Calculated properties

Within HSE, SnGeSi2 in I-42d is found to have a calculated smallest valence-to-conduction band separation at the same k-point of 1.21 eV.
CuPd(HCO3)(NO3)3 in P21 was studied in r2SCAN+U+rVV10, where its calculated smallest valence-to-conduction band separation at the same k-point equals 0.83 eV.